First-principles data

compound & symmetry & functional & ΔH$_f$ [eV atom⁻¹] \\
\hline
CdGa$_4$Bi$_4$Se & R3m & BEEF-vdW & -0.11 \\
Hg$_4$SeTe$_3$ & I$\bar{4}$2m & DFT-r2SCAN & -0.21 \\